Calculated properties

- Ga₃Nb₅ in I4/mcm: r2SCAN meta-GGA near-Fermi-level density of states (DOS, window half-width ≈ 0.4 eV) 0.625 states/eV per atom
- Mo₅Nb₂Ti in I4/mmm: HSE06 hybrid DFT near-Fermi-level density of states (DOS, window half-width ≈ 0.4 eV) 0.654 states/eV per atom
- Sn₂Mg₆Ba in P4/mmm, Mg-site Al (14-fold site), site fraction 1/24: r2SCAN meta-GGA near-Fermi-level density of states (DOS, window half-width ≈ 0.4 eV) 0.319 states/eV per atom
- Pd₂Se₃ in R-3c, Se-site S, site fraction 1/24: r2SCAN meta-GGA near-Fermi-level density of states (DOS, window half-width ≈ 0.4 eV) 0.507 states/eV per atom